Calculated properties

## polar orthorhombic (Pca21) ZrO2 with Lu on 6.25% of the cation sites and compensating vacancies on 1.56% of the O sites, (001) film with ε_xx = ε_yy = 0% in the film plane, one quasirandom Zr30Lu2O63 supercell, monodomain, index 1 for the long axis, index 3 for the polarization direction relative to fluorite
r2SCAN+rVV10 results
remark: not checked against measurements
33 component of the piezoelectric stress tensor e: -1.43 C m⁻²
31 component of the piezoelectric stress tensor e: -1.25 C m⁻²
32 component of the piezoelectric stress tensor e: -1.71 C m⁻²
15 component of the piezoelectric stress tensor e: -0.18 C m⁻²
24 component of the piezoelectric stress tensor e: 0.71 C m⁻²